Computed values

## aqueous-phase scission of the niobium–oxygen bond in NbO(OH)₂-ONbO(OH)₂ (a molecular model for Nb₂O₅) by H₂O₂ (whose oxygen–oxygen bond stays intact), 3 further explicit waters, etchant at 1 mol/L, a path on which the metal first binds the new group
ωB97M-V/C-PCM//B3LYP-D4 results
remark: this method missed its lab check; includes the metal's uptake of water; the metal may hold too few waters; forms with a further bridge, which can be much lower, were left out
Gibbs energy of the third intermediate relative to the separated reactants (with the bond whole and a new group other than water on the metal, 25 °C): -80.0 kJ/mol
Gibbs energy of the product complex relative to the separated reactants (25 °C): -50.3 kJ/mol